Computed values

According to r2SCAN+rVV10, MoF6/AlN(0001) with NH2 and NH3 on the top-layer Al atoms in a 3:1 ratio (1.00 intact molecules per nm²) (remark: the gap nearly closes, so it's sensitive to the cell and method; the slab has an unscreened polarization field) has a shortest non-bonded adsorbate Mo to surface N distance of 3.74 Å and a largest change in d(Mo–F) from the free to the adsorbed molecule of 0.044 Å.